We ran r²SCAN+U on MgW9O24 [R3] and found that its mass per unit volume is 5.35 g/cm^3 and its ΔE vs. competing phases is 76 meV atom⁻¹.

We ran r²SCAN+U on La2CuAlO6 [R-3] and found that its mass per unit volume is 6.82 g/cm^3 and its ΔE vs. competing phases is 50 meV atom⁻¹.

When Ru2VO6 [Pc] is calculated with r²SCAN+U, the mass per unit volume is 6.31 g/cm^3 and the ΔE vs. competing phases is 8 meV atom⁻¹.

We ran r2SCAN on Mg3MnCoNi [F-43m] and found that its mass per unit volume is 4.30 g/cm^3, its ΔE vs. competing phases is 58 meV atom⁻¹, its E_coh is 3.02 eV/atom and its DOS at EF is 0.55 per eV per atom.

We ran r2SCAN on AlRuO3 [P-1] and found that its mass per unit volume is 6.09 g/cm^3, its ΔE vs. competing phases is 146 meV atom⁻¹ and its E_coh is 5.73 eV/atom.

We ran r2SCAN on Al2N [P3m1] and found that its mass per unit volume is 2.96 g/cm^3, its ΔE vs. competing phases is 47 meV atom⁻¹, its E_coh is 5.03 eV/atom and its DOS at EF is 0.13 per eV per atom.

When MnRhP [Pnma] is calculated with r2SCAN, the mass per unit volume is 7.80 g/cm^3, the E_coh is 4.77 eV/atom and the DOS at EF is 0.378 per eV per atom.

When BiRh3S6 [C2/m] is calculated with r²SCAN+rVV10, the mass per unit volume is 5.80 g/cm^3, the ΔE vs. competing phases is 114 meV atom⁻¹ and the E_coh is 4.33 eV/atom.

When SnGe7P16 [Pm] is calculated with r2SCAN, the mass per unit volume is 3.38 g/cm^3 and the E_coh is 3.53 eV/atom.

When Os2HfGe [Fm-3m] is calculated with r2SCAN, the mass per unit volume is 17.06 g/cm^3, the ΔE vs. competing phases is 187 meV atom⁻¹, the E_coh is 6.93 eV/atom and the DOS at EF is 0.03 per eV per atom.

When HfSn [P2_13] is calculated with PBEsol, the mass per unit volume is 11.26 g/cm^3, the ΔE vs. competing phases is 103 meV atom⁻¹ and the DOS at EF is 0.89 per eV per atom.

When PrY3H6 [P-3m1] is calculated with r²SCANh, the mass per unit volume is 4.77 g/cm^3 and the ΔE vs. competing phases is 12 meV atom⁻¹.

When Ru2VO4F2 [Pc] is calculated with r²SCAN+U, the mass per unit volume is 5.98 g/cm^3, the ΔE vs. competing phases is 81 meV atom⁻¹ and the DOS at EF is 0.24 per eV per atom.

When Rh2OS2 [P2_1/m] is calculated with r²SCAN+rVV10, the mass per unit volume is 6.27 g/cm^3, the ΔE vs. competing phases is 147 meV atom⁻¹ and the E_coh is 4.75 eV/atom.

We ran r2SCAN on CuSc2O4 [P21/c] and found that its mass per unit volume is 4.47 g/cm^3.

Experimentally, BrF5 (Cmc21) has a density of 3.09 g/cm³ (212 K). When BrF5 [Cmc2_1] is calculated with r²SCAN+rVV10, the mass per unit volume is 3.39 g/cm^3, the ΔE vs. competing phases is 6 meV atom⁻¹ and the E_coh is 2.02 eV/atom.

When AlV3N4 [P6_3/mmc] is calculated with r2SCAN, the mass per unit volume is 5.83 g/cm^3, the ΔE vs. competing phases is 67 meV atom⁻¹, the E_coh is 5.95 eV/atom and the DOS at EF is 0.08 per eV per atom.

When Pb3O2 [Pbcm] is calculated with r²SCAN+rVV10, the mass per unit volume is 10.08 g/cm^3 and the ΔE vs. competing phases is 19 meV atom⁻¹.

We ran r²SCAN+rVV10 on Nb3SbS6 [P-6m2] and found that its mass per unit volume is 4.02 g/cm^3, its ΔE vs. competing phases is 40 meV atom⁻¹, its E_coh is 5.24 eV/atom and its DOS at EF is 0.23 per eV per atom.

When LaMnSbTe [Pmmn] is calculated with r²SCAN+rVV10, the mass per unit volume is 6.03 g/cm^3 and the E_coh is 4.35 eV/atom.

In experiments on SnSe (orthorhombic, Pnma), the density is 6.18 g/cm³. When SnSe [P-3m1] is calculated with vdW-DF3-opt2, the mass per unit volume is 5.47 g/cm^3, the ΔE vs. competing phases is 121 meV atom⁻¹ and the DOS at EF is 0.12 per eV per atom.

When Y2GeTe4 [Pnma] is calculated with r²SCAN+rVV10, the mass per unit volume is 5.66 g/cm^3, the ΔE vs. competing phases is 78 meV atom⁻¹ and the E_coh is 4.40 eV/atom.

We ran r2SCAN on CuIn2Si2N5 [C2] and found that its mass per unit volume is 5.48 g/cm^3, its ΔE vs. competing phases is 103 meV atom⁻¹ and its E_coh is 4.73 eV/atom.

When CsKCoH3 [P-3] is calculated with r2SCAN, the mass per unit volume is 3.07 g/cm^3, the ΔE vs. competing phases is 119 meV atom⁻¹, the E_coh is 2.35 eV/atom and the DOS at EF is 0.09 per eV per atom.